DFT results

- β-Si3N4(0001) terminated with 6.0 NH2 and 6.0 NH groups per nm², reaction N-SiH2Cl* + NH2 → N-SiHCl* + NH3 (hydrogen abstraction by a radical; following N-H* + SiH2Cl2 → N-SiH2Cl* + HCl; the grafted Si is bonded to one NH of the surface), 1.50 nm² supercell: transition-state theory on HSE06-D3(BJ)//r2SCAN+rVV10 with a ωB97M-V cluster correction (remark: not checked against measurements) log10(k/s⁻¹) from the adsorbed state at 300 °C 10.1
- InGaZnO4 in P2/m, Ag on Ga's site, Ga and Zn ordered in rows, charge -2, atom: O with 1 Ga at 1.81 Å, 2 Zn at 1.90 to 2.05 Å and 1 Ag at 2.29 Å, 2.3 Å from the defect: HSE06 ΔSCF on r2SCAN geometries (remark: such values missed their lab check) oxygen 1s core-electron binding energy minus its value at the same site in the defect-free lattice -1.55 eV, O 1s core-level binding energy shift relative to the average over O sites in the perfect crystal -1.28 eV
- the gas-phase ion-pair formation e⁻ + MoBr2(CO)2 → MoBr(CO)2⁺ + Br⁻ + e⁻: PBE0-D3(BJ)//ωB97X-D3(BJ) (remark: not checked against measurements; a ground state's spin is unsure) thermodynamic threshold energy at 0 K 8.05 eV
- gaseous IrMe(CO)4, name: tetracarbonyl(methyl)iridium: ωB97M-V//ωB97X-D3(BJ) GS spin multiplicity 1
- amorphous Ta2O5 surface bearing 4.7 OH groups per nm², reaction O-H* + SiMe3(NMe2) → O-SiMe3* + HNMe2 (SiMe3(NMe2) = (dimethylamino)trimethylsilane), 1.27 nm² periodic slab, gas held at 10 Pa: transition-state theory on optB88-vdW//r2SCAN+rVV10 (remark: r2SCAN+rVV10 missed its lab check on sticking probabilities; a lower path may exist; one patch of a glass that a learned potential made; the slab has a lower form; with estimated vibrations) log10 of the net turnover frequency in s⁻¹ at 150 °C, neglecting competing reactions 4.4, log10 of the net turnover frequency in s⁻¹ at 250 °C, neglecting competing reactions 4.3, log10 of the net turnover frequency in s⁻¹ at 350 °C, neglecting competing reactions 4.1, log10 of the net turnover frequency in s⁻¹ at 450 °C, neglecting competing reactions 3.6
- 2H-MoS2 in P63/mmc, N on S's site next to interstitial H, 2H polytype, at the measured lattice, charge 0, C3v symmetry, local vibrational mode: the 2nd highest of 5, a bend or wag of H across its bond to N, 2-fold degenerate: PBEsol harmonic vibrational wavenumber 851 cm-1
- amorphous InGaZnO_x (In/Ga/Zn molar ratio 1/1/4), Zn atom (neighbours O at 1.92, 1.95 and 1.96 Å; nearest metal Ga at 2.70 Å; 1.92 Å from the defect) at an O vacancy (charge +1; the missing O was bonded to 1 In and 2 Zn; nearest metals Zn at 1.8 Å, In at 1.9 Å, Zn at 1.9 Å, Zn at 2.9 Å and In at 3.0 Å): HSE06 on r2SCAN geometries (remark: not checked against measurements; a learned potential made the glass; the isotropic part lacks core polarization; this form is never the stable one in HSE06) a_iso(⁶⁷Zn) 45.6 MHz, zinc-67 principal hyperfine parameter A of smallest magnitude 37.2 MHz, ⁶⁷Zn hyperfine principal value (intermediate in magnitude) 40.5 MHz, largest-magnitude ⁶⁷Zn A-tensor principal component 59.1 MHz
- dissociation of adsorbed Ru(cyclo[CH2CHCHCHCHCH]) into Ru* and cyclo[CH2CHCHCHCHCH]* on Ru(0001): optB88-vdW//rev-vdW-DF2 (remark: the same calculation in rev-vdW-DF2 missed its lab check; the path may rise further; only an estimate, as no saddle converged) activation energy from the adsorbed reactant 0.84 eV
- methylated amorphous SiO2 with 2.8 × 10¹⁴ Si-CH3/cm² and 1.4 × 10¹⁴ OH/cm² (SiOCH model), reaction O-H* + SiH3Me → O-SiH2Me* + H2 (SiH3Me = methylsilane), 1.45 nm² periodic slab, gas held at 10 Pa: transition-state theory on optB88-vdW//r2SCAN+rVV10 (remark: r2SCAN+rVV10 missed its lab check on sticking probabilities; one patch of a glass that a learned potential made; the slab may have a lower form) Ea(from adsorbed state, 250 °C) in the Arrhenius rate law 1.58 eV, log10 of the rate constant from the adsorbed state in s⁻¹ at 250 °C -3.9, log kb (base 10, backward reaction, s⁻¹) at 250 °C -13.5, log10 of the reaction probability per surface collision at 250 °C -14.5
- Cu in Fm-3m, F-H pair (F on Cu's site and interstitial H), 108-site supercell, 2.76 Å apart, sharing 3 host neighbours, H beside 6 Cu: RPBE on rescaled r2SCAN geometries (remark: not checked against measurements) Eb (positive if bound) 0.064 eV
- the gas-phase reaction YCp3(AsH3) → YCp3 + AsH3: PBE0-D3(BJ) Y-As bond length to the leaving ligand in the reactant 2.972 angstrom, total Wiberg-Mayer bond index to the leaving ligand 0.41, relaxed force constant of the dissociating bond 43 N/m, sum of Bader atomic charges over the leaving ligand in the reactant 0.03 e, vertical bond dissociation energy, electronic energy only 60 kJ mol⁻¹
- gas-phase dissociative electron attachment e⁻ + thiophene → C4H3S (SMILES [c]1ccsc1) + H⁻: PBE0-D3(BJ)//ωB97X-D3(BJ) (remark: not checked against measurements) thermodynamic threshold energy at 0 K 4.21 eV